First-principles data

Crystal	Space group	Case	Theory	Remark	Surface energy per unit area [J/m²]
Co-Pd compound Co5Pd	#164	(11-20) facet, 7.6 Å film	PBEsol	-	2.41
Fe2Ni5	R-3m	(11-20) surface, 4.9 Å film	MACE-MPA-0 (machine-learned potential)	-	2.43
W-Mo compound W5Mo	#123	(110) facet, 6.7 Å film	PBEsol	-	3.60
Nb-W-Mo compound NbW2Mo	#225	(110) facet, 6.7 Å film	HSEsol+SOC	doubtful: it includes the strain energy of another functional's geometry	3.67
magnesium zinc nitride Mg2ZnN2	#139	(110) facet, 11.1 Å film	PBEsol	-	0.72
La-Pt-Al compound La2PtAl	#160	(11-20) facet, 11.3 Å film	MACE-MPA-0 (machine-learned potential)	-	0.87
HfTi2C	Cmmm	(100) surface, 9.2 Å film	LDA	doubtful: it includes the strain energy of another functional's geometry	2.13
BaMnAs2O8	#12	(100) facet, 8.1 Å film	r²SCAN+rVV10	not the ground state	1.54
TiBi2	Fddd	(100) surface, 8.6 Å film	PBEsol	-	0.85
Zr-Pd-Au compound ZrPd2Au	#139	(100) facet, 6.0 Å film	HSE06	doubtful: it includes the strain energy of another functional's geometry	1.91
manganese zinc oxide Mn2ZnO6	#162	(11-20) facet, 9.6 Å film	PBEsol	-	0.86
nickel tin antimonide Ni2SnSb	#187	(11-20) facet, 5.9 Å film	LDA	doubtful: it includes the strain energy of another functional's geometry	1.41